First-principles data

Within r2SCAN meta-GGA, Zn at a substitutional site in Nb (remark: the same calculation in PBEsol missed its lab check) is found to have a trace of the relaxation volume tensor of -3.7 Å^3, a strain derivative of the formation energy under tensile biaxial strain in the (110) plane of 19 meV/% and a strain derivative of the defect formation energy under uniaxial tension along [100] of 12 meV/%.
The reaction Ru(tmm)(CO)3 → Ru(tmm)(CO)2* + CO (Ru(tmm)(CO)3 = tricarbonyl(trimethylenemethane)ruthenium) at a full inhibitor layer of benzenethiol (bound by PhSH + NH2* → C6H5S* + NH3; 3.4 per nm²), less one molecule per cell, on amorphous Si3N4 surface with 4.3 NH2 nm⁻² and 4.3 NH nm⁻² (1.16 nm² supercell, gas pressure 10 Pa) was studied in transition-state theory on ωB97M-V//r²SCAN+rVV10 (remark: not checked against measurements; an unconfirmed saddle; its edge-sharing tetrahedra may be unusually reactive; one patch of a glass that a learned potential made; the slab has a lower form; with estimated vibrations), where its log10 of the site-normalized net reaction rate in s⁻¹ at 150 °C, with competing channels neglected equals -21.1, its log10 of the site-normalized net reaction rate in s⁻¹ at 250 °C, with competing channels neglected equals -17.1 and its log10 of the site-normalized net reaction rate in s⁻¹ at 350 °C, with competing channels neglected equals -14.4.
the aqueous cleavage of the Si-O bond of Si(OH)3-OSO2OH (a cluster model of SiO2 in sulfuric acid) by water (helped by H3PO4) (3 further explicit waters, etchant at 1 mol/L, associative path) was studied in LC-ωPBE-D3(BJ)/SMD//B3LYP-D4 (remark: this method missed its lab check), where its complexation free energy at 25 °C (reactant complex minus separated reactants) equals -32.1 kJ/mol, its Gibbs free energy of the first transition state (Si-O bond formation) relative to the separated reactants at 25 °C equals 10.8 kJ/mol, its free energy of the adduct intermediate relative to the isolated reactants at 25 °C equals -9.9 kJ/mol, its G_rel of transition state 2 (H transfer and Si–O bond rupture, 25 °C, zero at the isolated reactants) equals -8.6 kJ/mol and its Gibbs free energy of the product complex relative to the separated reactants at 25 °C equals -37.4 kJ/mol.
Within r²SCAN+rVV10, a 5-atom molybdenum nucleus on the graphene surface (energetically preferred flat adsorption geometry) is found to have a smallest Mo-Mo separation within the cluster of 2.10 Å, a nearest-neighbour distance to surface C of 2.24 Å, a net atomic charge summed over the cluster, Bader method of 1.69 e, a net spin magnetisation of the cluster by Hirshfeld partitioning of 0.9 μ_B and a cluster–support adhesion energy, E_adh (gas-phase cluster fixed in the adsorbed geometry as reference, positive for binding) of 2.86 eV.